Compound & Symmetry & Case & Theory & Result \\
\hline
Co4Cu & I4/m & (100) surface, 8.2 Å film & SevenNet-l3i5 (machine-learned potential) & surface energy γ 2.22 J m-2 \\
orthorhombic Zr-Ti-Al compound Zr4TiAl3 & Fmmm & - & DFT-PBEsol & formation enthalpy -0.33 eV atom⁻¹ \\